DFT results

Compound  Symmetry  Functional  Formation energy [eV/atom]
Hg5SeTe4  I-4  DFT (PBEsol)  -0.16
MgZn5  P-6m2, hexagonal  MACE-MPA-0 (machine-learned potential)  0.02
CsAu2F3  Immm, orthorhombic  DFT (PBEsol)  -1.01
TaRh  Pmma  DFT (PBEsol)  -0.44